DFT results

- B3P2As in Cmc21: GGA-PBEsol (remark: doubtful) average high-frequency dielectric constant 9.496, static refractive index n(0) averaged over directions 3.082
- rock salt CsCl in Fm-3m, +1% [111] uniaxial strain: GGA-PBE average high-frequency dielectric constant 2.364, static refractive index n(0) averaged over directions 1.537, birefringence (ne − no) 0.003 [experimental value: unstrained CsCl (Pm-3m): electronic permittivity = 2.6 (table mostly at 300 K); unstrained CsCl (rock-salt, Fm-3m): refractive index = 1.534 (at 589 nm, high-temperature phase)]